Calculated properties

AgCuBi (#139), +2.4% uniaxial strain along [100] by TPSS => theoretical E_gap 0.0 eV
Sn2LaTaO6 (#148) by PBEsol => ΔHf -2.4 eV per atom